crystal; system; functional; remark; log10 of the uptake rate on bare SiGe over that on SiO2 (400 °C); log10 of the uptake rate on bare SiGe over that on SiO2 (500 °C)
bare Si0.5Ge0.5(100), with buckled dimers (p(2×2)) versus amorphous SiO2 with 4.1 OH per nm²; initial uptake of SiHCl3 with no inhibitor, under 10 Pa of precursor; transition-state theory on rev-vdW-DF2//r²SCAN+rVV10 (no better than guessing on published processes); "this method missed its lab check on sticking probabilities; first steps on ideal surfaces, not a film's selectivity; one patch of a glass that a learned potential made; the slab has a lower form; this approach missed its lab check on selectivity"; 3.5; 2.7